Simulation summary

reactant complex of the gas-phase abstraction Rh(cod)Cp + OH → Rh(cyclo[CH2CH2CHCHCH2CHCHCH])Cp + H2O, doublet; cod: 1,5-cyclooctadiene
functional: r²SCAN-D4//ωB97X-D3(BJ)
remark: not checked against measurements
enthalpy at 298 K relative to the separated reactants: -80.1 kJ/mol

Al(111)/wz-GaN(0001)/Al(111) heterostructure under short-circuit conditions, 8 cation planes thick, fcc Al strained to fit the film, single domain
functional: r²SCAN+rVV10
remark: not checked against measurements
lower principal strain of the electrode to fit the film (positive if tensile): -2.2 %
higher principal strain of the electrode to fit the film (positive if tensile): -2.2 %

β-Ga2O3:Br (C2/m) with [Br] = 3.2×10²¹ cm⁻³ (5.56% of the O sites), periodic array of neutral dopants, site beside 3 Ga (1 of them tetrahedral), at the undoped r2SCAN lattice, no spin-orbit coupling
functional: TASK on r²SCAN geometries
remark: the same calculation in HSE06 missed its lab check; forms that distort the whole host were lower
calculated change in the band gap (undoped host with as many electrons in jellium): -0.112 eV
rise of the absorption edge (undoped host with as many electrons in jellium): 1.733 eV
optical effective mass (undoped host with as many electrons in jellium): 0.593 m_e
unscreened plasma energy (undoped host with as many electrons in jellium): 2.72 eV

amorphous-phase InGaZnO4, Zn atom (bonded to 4 O; 2.98 Å from the defect) at an O vacancy (charge +2; the missing O was bonded to 2 In and 2 Ga; nearest metals Ga at 2.2 Å, In at 2.3 Å, Ga at 2.3 Å, In at 2.7 Å and Zn at 3.0 Å)
functional: r2SCAN
remark: such values missed their lab check; a learned potential made the glass; includes a lasting rearrangement of the glass
quadrupole coupling C_Q of ⁶⁷Zn: 34.3 MHz
field-gradient asymmetry η: 0.24

CH2CCHCCH adsorbed on IrAl(110) exposing both Al and Ir atoms
functional: RPBE//rev-vdW-DF2
remark: the same calculation in rev-vdW-DF2 missed its lab check on binding energies
harmonic free energy of adsorption at 10 Pa (200 °C): -0.62 eV
harmonic free energy of adsorption at 10 Pa (300 °C): -0.30 eV
harmonic free energy of adsorption at 10 Pa (400 °C): 0.03 eV

Ni2 P1 Sn1 (space group Pnma, #62), structure optimized with r2SCAN, axes chosen so that a > c > b
functional: r²SCAN + Boltzmann transport with a constant relaxation time
remark: this method missed its lab check on Hall coefficients for a constant mean free path; so anisotropic that a polycrystal's value can lie far from the mean
ordinary weak-field Hall coefficient at 295 K (negative if electron-like) (field along a): 3.30 ×10⁻¹⁰ m³/C
ordinary weak-field Hall coefficient at 295 K (negative if electron-like) (field along b): -0.254 ×10⁻¹⁰ m³/C
ordinary weak-field Hall coefficient at 295 K (negative if electron-like) (field along c): 1.98 ×10⁻¹⁰ m³/C
ordinary weak-field Hall coefficient at 295 K (negative if electron-like) (averaged over directions): 1.67 ×10⁻¹⁰ m³/C

Pt_Cu defect 1.2 Å below the Cu(110) surface
functional: RPBE on rescaled rev-vdW-DF2 geometries
remark: the same calculation in rev-vdW-DF2 missed its lab check on pure metals
substitution energy (Pt taken from solid Pt, Cu returned to solid Cu): -0.66 eV
segregation energy (from the like site 3.7 Å deep, negative if this site is favored): -0.03 eV

amorphous Si3N4 with 4.3 NH2 and 4.3 NH per 100 Å² of surface, reaction [C4H7O2]* + Ru(EtCp)2 → EtCp* + [C4H7O2]Ru(EtCp) (Ru(EtCp)2 = bis(ethylcyclopentadienyl)ruthenium) at a full inhibitor layer of butanoic acid (bound by nPrCOOH + NH2* → C4H7O2* + NH3; 4.3 per nm²), at a gas pressure of 10 Pa, in a 1.16 nm² simulation cell
functional: transition-state theory on rev-vdW-DF2//r²SCAN+rVV10
remark: not checked against measurements; from a constrained structure, not a true saddle; its edge-sharing tetrahedra may be unusually reactive; one patch of a glass that a learned potential made; the final products' energy is unknown; the slab has a lower form; with estimated vibrations
log10 of the net rate per site in s⁻¹, ignoring competing reactions (150 °C): -92.3
log10 of the net rate per site in s⁻¹, ignoring competing reactions (250 °C): -74.9
log10 of the net rate per site in s⁻¹, ignoring competing reactions (350 °C): -63.1